With SevenNet-l3i5 (machine-learned potential), we obtain for Gd1 O1 Sn1 (C2/m) a θ<sub>D</sub> from the mean sound velocity of 203.9 K.